DFT results

## CaPt₄Ge₂ (P4₂/mnm), (001) surface, 7.9 Å film
DFT (r2SCAN) results
γ_surf: 1.42 J m⁻²

## LuAlO₃ (Imma)
r2SCAN+rVV10 results
calculated largest gap near EF: 5.184 eV
calculated ε(lowest unoccupied) − ε(highest occupied): 5.184 eV

## LuGaB₂O₆ (R-3)
hybrid DFT (HSE06) results
ΔHf: -2.72 eV per atom

## 1T-TiS₂, Cd-for-Ti substitution (Cd_{Ti}), 1 in 9
HSE06+D3(BJ) results
ΔE_sub: 5.68 eV

## Ga₅PAs₂Sb₂ (I-4m2)
hybrid DFT (HSE06) results
lattice constant a: 4.118 angstrom
unit-cell edge length c: 29.10 angstrom
ρ: 5.200 g cm⁻³
average distance from each atom to its closest neighbor: 2.494 angstrom
shortest interatomic distance: 2.434 angstrom

## YB6 (Pm-3m), P substituting for B, 1 in 48
DFT (LDA) results
remark: doubtful: it includes the strain energy of another functional's geometry
ΔE_sub: 3.22 eV

## WMoS₄ (Cmm2), isolated sheet, 1 layer
HSE06+D3(BJ) results
electron affinity (EA): 4.05 eV

## Zr₂Ti₂VN₅ (R-3m), Hf-for-Zr substitution (Hf_{Zr}), 1 in 8
OFR2 results
remark: doubtful: the cells may differ in a second way, such as a distortion that only some of them made, so their differences needn't come from the stated change
DOS within ~0.4 eV of EF: 0.456 states/eV per atom

## SrMgO₂ (P3₁21)
SevenNet-0 (machine-learned potential) results
ΔHf: -2.64 eV per atom

## InGaAsSb (P3m1), (11-20) surface, 8.6 Å film
hybrid DFT (HSE06) results
E_vac − E_VBM: 5.26 eV

## RuZn₄ (I4/m), (110) surface, 4.4 Å film
rev-vdW-DF2 results
remark: doubtful: it includes the strain energy of another functional's geometry
γ_surf: 1.22 J m⁻²

## SrCaCdP₂ (Cmc2₁)
DFT-PBEsol results
reciprocal of the direction-averaged inverse hole effective mass: 0.311 m_0
shear modulus (VRH average): 32.98 GPa
Young's modulus E in the Hill approximation: 81.27 GPa
maximum zone-centre vibrational frequency of the computational cell: 283.3 1/cm
isotropic Poisson ratio (VRH): 0.232
polycrystalline longitudinal elastic wave velocity vl: 4.774 km/s